Calculated properties

Crystal & System & Functional & Remark & Titanium 2p3/2 core-electron binding energy shift (ΔCEBE) from the same level in the substrate [eV] & Initial-state part of BE(Ti 2p3/2) − BE(substrate Ti 2p3/2) [eV] & Final-state term of ΔE$_B$(Ti 2p3/2) relative to the substrate peak [eV] \\
\hline
bare TiN(111), ending in Ti & surface Ti atom (bonded to 3 N, and to 3 O of the adsorbate; 0.1 Å above the adsorbate-free surface's top heavy atom) beside reacted RuO4 (split into Ru (on Ti) and 4 × O (on Ti)), at a coverage of 1.08/nm² & r2SCAN ΔSCF on r2SCAN+rVV10 geometries & its lab check passed, but had no case like this; other products may be lower & 0.62 & 0.82 & -0.20 \\